Computed values

Crystal & Symmetry & System & lab value & Functional & Remark & Result \\
\hline
Li2 O2 Pd1 & Immm, no. 71 & - & - & Boltzmann equation in r²SCAN+rVV10 & - & proportion of κ$_L$ due to wave-like phonon tunnelling at 300 K (Boltzmann equation, r2SCAN) 0.96 %; lattice thermal conductivity anisotropy ratio κ$_{max}$/κ$_{min}$ at 300 K (BTE, r2SCAN) 2.79; lattice thermal conductivity along the least conductive direction at 300 K (BTE, r2SCAN) 14.45 W/mK; average relative linewidth ⟨Γ/ω⟩ at 300 K from the r2SCAN phonon Boltzmann equation 1.65 %; directionally averaged lattice thermal conductivity κ$_L$ at 300 K from the r2SCAN phonon BTE 24.15 W/mK \\
Se3 Si1 Tl2 & P-1, no. 2 & - & Se3 Si1 Tl2 (phase not stated): band gap 2.1 eV & HSE06 & - & calculated band gap 2.04 eV \\
Ag2 Cd1 Sn1 Te4 & I-4, no. 82 & - & - & HSE06 & - & calculated band gap 0.81 eV \\
xenotime-type scandium orthophosphate & - & - & - & r2SCAN & - & largest eigenvalue of κ$_{lat}$ (r2SCAN, phonon BTE, T = 300 K) 22.28 W/mK; r2SCAN gain in phonon thermal conductivity at 300 K with all elements monoisotopic 0.18 % \\
Ga5 La2 Rh3 & Ibam, no. 72 & - & - & r2SCAN & - & phonon-limited resistivity along the most conductive direction at 300 K 65.21 μΩ·cm \\
Ga3 Pd4 Sm2 & Cmce, no. 64 & - & - & PBEsol & - & ρ(300 K) for 8 nm × 8 nm wire 109.7 μΩ·cm \\
Ag1 Hg1 Sb1 Se2 & P2$_1$/m, no. 11 & - & - & G0W0 from r²SCAN, with spin-orbit coupling where it matters, at 300 K & - & DOS mass of electrons m$_{de}$ from G0W0 quasiparticle bands 1.24 m_0 \\
CCoTS (Cu$_2$CoSnS$_4$) & I-42m, no. 121 & (112)-oriented surface & - & r2SCAN & may be polar & surface energy per unit area 0.56 J/m² \\
Ce3Ga & Pm-3m & (100) surface & - & r2SCAN & - & surface energy per unit area 1.01 J/m² \\
F2 Na1 O2 V1 & P2/c, no. 13 & - & - & r2SCAN & - & calculated band gap 3.33 eV \\
MnTaO4 & P-1 & - & - & r2SCAN & without scattering by spins & aa component of the lattice thermal conductivity tensor at 300 K (BTE with r2SCAN force constants) 8.37 W/mK; lattice thermal conductivity along the b axis at 300 K (BTE, r2SCAN) 9.67 W/mK; κ$_{ph}$ ∥ c (300 K, BTE, r2SCAN) 6.12 W/mK; isotopically pure average lattice thermal conductivity at 300 K (r2SCAN, BTE) 8.19 W/mK; largest eigenvalue of κ$_{lat}$ (r2SCAN, phonon BTE, T = 300 K) 10.80 W/mK \\
ordered Ba$_{0.5}$Sr$_{0.5}$Sm$_2$O$_4$ & Pmc2$_1$, no. 26 & - & - & r²SCAN, static, by perturbation theory & - & maximum co-polarised NLO coefficient d in the static limit 0.10 pm/V; powder-averaged static SHG coefficient 0.06 pm/V \\
Cl1 Mo1 O4 Tm1(001) surface & C2/m, no. 12 & - & - & r2SCAN & - & surface energy per unit area 0.34 J/m² \\
Ga1 La3 O6 & Cmc2$_1$, no. 36 & - & - & Boltzmann equation in the hybrid HSE06 & - & coherence (tunnelling) conductivity normalised to total κ$_L$ at 300 K (HSE06 + BTE) 14.00 %; anisotropy factor κ$_{lat}$(max)/κ$_{lat}$(min) at T = 300 K from the BTE with the HSE06 hybrid functional 1.73; HSE06-BTE phonon thermal conductivity at 300 K, minimised over all directions 2.06 W/mK; mean relative phonon linewidth at 300 K (BTE, HSE06) 2.80 %; orientation-averaged phonon thermal conductivity at 300 K calculated with the HSE06 hybrid functional 2.73 W/mK \\
B1 Si3 Ti5 & P6$_3$/mcm, no. 193 & - & - & r2SCAN & - & calculated density 4.43 g/cm^3; energy above the convex hull of competing phases 33 meV per atom; cohesive energy 5.67 eV/atom; Fermi-level density of states 0.70 per eV per atom \\
Ca1 Cu1 In2(041) surface & Cmcm, no. 63 & - & - & r2SCAN & - & vacuum work function 3.60 eV \\
CuGeO3 & P21/c & - & - & HSE06, on the structure from r²SCAN+U, of the electrons alone, at long wavelengths & - & birefringence Δn 0.104; refractive index n 2.026 \\
Ag3 Ba4 Li1 & Pmm2, no. 25 & - & - & phonons alone in r²SCAN, at 300 K & - & electron mean free path λ at 300 K (r2SCAN, with any SOC correction) 4.8 nm; ρ$_{ph}$(300 K) 53.31 μΩ·cm \\
K3 O8 V3 & P-3m1, no. 164 & - & - & r²SCAN+DMFT at 600 K with no U on the anions & - & DMFT absorption onset (α = 5 μm⁻¹) in the insulating state 2.2 eV; α$_{sol}$ (200 nm film, DMFT) 42.1 %; optical absorption coefficient α at λ = 633 nm (DMFT) 2.0 per μm \\
Hf2 O6 Ti1 & P4$_2$/mnm, no. 136 & - & - & r2SCAN & - & largest eigenvalue of κ$_{lat}$ (r2SCAN, phonon BTE, T = 300 K) 8.36 W/mK \\
Ga7 Li2 & Cm, no. 8 & - & - & r2SCAN & - & formation energy per atom -0.23 eV/atom \\
B6 Na1 & Pm-3m, no. 221 & - & - & Meep, on r²SCAN & - & polarization extinction ratio (PER) of the wire grid at 365 nm 0.8 dB; wire-grid transmittance T at λ = 365 nm 94 % \\
calcium pyroniobate (Ca$_2$Nb$_2$O$_7$) & P-1, no. 2 & - & - & r2SCAN & - & bulk elastic modulus 85 GPa \\
Cd5 Li2 O5 & C2/m, no. 12 & - & - & r2SCAN & - & net magnetization 0.00 μB per atom \\